First-principles data

Zr2Rh2In [P4/mbm], (100) surface, 3.7 Å film by r2SCAN => avg. NN distance r$_{NN}$ 2.570 Å, extent of the slab's atomic coordinates along the surface normal 2.149 Å, closest atom–atom distance 2.527 Å
CoPtNiAl [R3m], (11-20) facet, thickness t = 8.1 Å by PBEsol => avg. NN distance r$_{NN}$ 2.387 Å, extent of the slab's atomic coordinates along the surface normal 7.174 Å, closest atom–atom distance 2.299 Å
Ca$_2$Ir$_2$Ni [Immm], (100) facet, thickness t = 4.3 Å by r2SCAN => avg. NN distance r$_{NN}$ 2.579 Å, extent of the slab's atomic coordinates along the surface normal 3.350 Å, closest atom–atom distance 2.336 Å
RuRh$_3$, (100) film, around 8 angstroms thick, outermost ruthenium swapped out for osmium by PBEsol => avg. NN distance r$_{NN}$ 2.574 Å, z$_{max}$ − z$_{min}$ of the atomic positions 5.659 Å, separation between a replacement atom and the closest atom in the rest of the thin film 2.558 Å
Ge$_2$Te$_3$ [R-3m], (11-20) facet, thickness t = 6.1 Å by PBEsol => avg. NN distance r$_{NN}$ 2.704 Å, extent of the slab's atomic coordinates along the surface normal 4.176 Å, closest atom–atom distance 2.613 Å
Pd$_3$Se [I-4], (110) facet, thickness t = 14.3 Å by PBEsol => avg. NN distance r$_{NN}$ 2.455 Å, extent of the slab's atomic coordinates along the surface normal 13.47 Å, closest atom–atom distance 2.359 Å
BaIr8P4 [I4/m], (110) surface, 7.3 Å film by r2SCAN => avg. NN distance r$_{NN}$ 2.348 Å, extent of the slab's atomic coordinates along the surface normal 5.526 Å, closest atom–atom distance 2.223 Å
VIrCoAl [F-43m], (110) facet, thickness t = 4.2 Å by PBEsol => avg. NN distance r$_{NN}$ 2.365 Å, extent of the slab's atomic coordinates along the surface normal 2.481 Å, closest atom–atom distance 2.257 Å
MgTaIr$_2$ [P4/mmm], (110) facet, thickness t = 6.3 Å by r2SCAN => avg. NN distance r$_{NN}$ 2.673 Å, extent of the slab's atomic coordinates along the surface normal 4.774 Å, closest atom–atom distance 2.582 Å
MgPd4Sn2 [R-3m], (0001) surface, 21.7 Å film by r2SCAN => avg. NN distance r$_{NN}$ 2.667 Å, extent of the slab's atomic coordinates along the surface normal 19.59 Å, closest atom–atom distance 2.550 Å
Rh$_7$In$_3$ [C2/m], (110) facet, thickness t = 7.7 Å by r2SCAN => avg. NN distance r$_{NN}$ 2.626 Å, extent of the slab's atomic coordinates along the surface normal 6.570 Å, closest atom–atom distance 2.529 Å
TaAu, (101) film, approximately 12 Å thick, {111} in cubic notation, with zirconium replacing the outermost tantalum by PBEsol => avg. NN distance r$_{NN}$ 2.841 Å, z$_{max}$ − z$_{min}$ of the atomic positions 9.536 Å, separation between a replacement atom and the closest atom in the rest of the thin film 2.876 Å
beta-Mg$_2$Si, (311) facet, thickness t = 11.4 Å by r2SCAN => avg. NN distance r$_{NN}$ 2.595 Å, extent of the slab's atomic coordinates along the surface normal 9.986 Å, closest atom–atom distance 2.452 Å
Co$_3$PtNi$_2$ [C2/m], (100) facet, thickness t = 11.4 Å by r2SCAN => avg. NN distance r$_{NN}$ 2.420 Å, extent of the slab's atomic coordinates along the surface normal 10.06 Å, closest atom–atom distance 2.321 Å
Ba$_4$SbBiO [I4mm], (100) facet, thickness t = 7.8 Å by r2SCAN => avg. NN distance r$_{NN}$ 2.959 Å, extent of the slab's atomic coordinates along the surface normal 5.924 Å, closest atom–atom distance 2.569 Å
alpha-USi$_2$, (100) facet, thickness t = 5.8 Å by r2SCAN => avg. NN distance r$_{NN}$ 2.481 Å, extent of the slab's atomic coordinates along the surface normal 4.198 Å, closest atom–atom distance 2.306 Å
MoCrC [P3m1], (11-20) facet, thickness t = 5.9 Å by PBEsol => avg. NN distance r$_{NN}$ 1.948 Å, extent of the slab's atomic coordinates along the surface normal 4.523 Å, closest atom–atom distance 1.873 Å
Mg$_2$Pd$_3$As$_2$ [C2/m], (100) facet, thickness t = 9.5 Å by r2SCAN => avg. NN distance r$_{NN}$ 2.589 Å, extent of the slab's atomic coordinates along the surface normal 8.062 Å, closest atom–atom distance 2.470 Å
La$_4$GeSb [P2$_1$/m], (100) facet, thickness t = 12.2 Å by r2SCAN => avg. NN distance r$_{NN}$ 3.135 Å, extent of the slab's atomic coordinates along the surface normal 11.98 Å, closest atom–atom distance 2.979 Å
V$_2$GaC [R-3m], (11-20) facet, thickness t = 5.8 Å by r2SCAN => avg. NN distance r$_{NN}$ 2.128 Å, extent of the slab's atomic coordinates along the surface normal 4.529 Å, closest atom–atom distance 1.934 Å
Rb$_4$Au$_2$O [C2/m], (010) facet, thickness t = 10.8 Å by HSE06 => avg. NN distance r$_{NN}$ 2.744 Å, extent of the slab's atomic coordinates along the surface normal 9.883 Å, closest atom–atom distance 2.474 Å
Pt$_7$Ag$_2$ [P-31m], (0001) facet, thickness t = 20.7 Å by r2SCAN => avg. NN distance r$_{NN}$ 2.757 Å, extent of the slab's atomic coordinates along the surface normal 18.59 Å, closest atom–atom distance 2.715 Å
Bi2AsS2 [C2/m], (010) surface, 6.1 Å film by HSE06 => avg. NN distance r$_{NN}$ 2.462 Å, extent of the slab's atomic coordinates along the surface normal 4.757 Å, closest atom–atom distance 2.232 Å
Ta$_5$Nb$_4$Pt, (110) film, approximately 9 Å thick, {110} in cubic notation, with zirconium replacing the outermost niobium by PBEsol => avg. NN distance r$_{NN}$ 2.742 Å, z$_{max}$ − z$_{min}$ of the atomic positions 7.426 Å, separation between a replacement atom and the closest atom in the rest of the thin film 2.824 Å
YB4 [P4/mbm], (101) surface, 5.2 Å film by r2SCAN => avg. NN distance r$_{NN}$ 1.845 Å, extent of the slab's atomic coordinates along the surface normal 4.513 Å, closest atom–atom distance 1.531 Å
InGaSSe [P3m1], sheet, 4 monolayers by HSE06+D3 => avg. NN distance r$_{NN}$ 2.495 Å, z$_{max}$ − z$_{min}$ of the atomic positions 29.90 Å, average spacing between neighboring layers 8.310 Å
Ti$_2$Ta$_2$Ru$_3$Cu [R3m], (11-20) facet, thickness t = 10.9 Å by r2SCAN => avg. NN distance r$_{NN}$ 2.604 Å, extent of the slab's atomic coordinates along the surface normal 8.964 Å, closest atom–atom distance 2.464 Å
Cs5CuSb2 [R-3m], (11-20) surface, 6.3 Å film by HSE06 => avg. NN distance r$_{NN}$ 3.178 Å, extent of the slab's atomic coordinates along the surface normal 3.950 Å, closest atom–atom distance 2.510 Å
BaLa$_2$Se$_3$ [P-3m1], (10-10) facet, thickness t = 3.8 Å by r2SCAN => avg. NN distance r$_{NN}$ 2.804 Å, extent of the slab's atomic coordinates along the surface normal 2.049 Å, closest atom–atom distance 2.687 Å
CuFeSb, (100) film, around 8 angstroms thick, outermost copper swapped out for manganese by PBEsol => avg. NN distance r$_{NN}$ 2.465 Å, z$_{max}$ − z$_{min}$ of the atomic positions 6.226 Å, separation between a replacement atom and the closest atom in the rest of the thin film 2.534 Å
Nb$_2$W$_4$Mo$_3$ [P-3m1], (10-10) facet, thickness t = 7.8 Å by r2SCAN => avg. NN distance r$_{NN}$ 2.623 Å, extent of the slab's atomic coordinates along the surface normal 6.398 Å, closest atom–atom distance 2.546 Å
PdNiSn$_2$ [P-3m1], (10-10) facet, thickness t = 6.9 Å by r2SCAN => avg. NN distance r$_{NN}$ 2.568 Å, extent of the slab's atomic coordinates along the surface normal 5.365 Å, closest atom–atom distance 2.543 Å